{"formula": "cubic InTi", "sg": "No. 221", "xc": "DFT-PBE", "density of states within about 0.2 eV of the Fermi level [states/eV per atom]": 1.458, "mean Fermi velocity [10⁵ m/s]": 2.361, "spin polarisation near the Fermi level [%]": 5.74, "largest spin moment on one atom [μB]": 0.292, "energy relative to the CuPt type structure [meV/atom]": -5.39}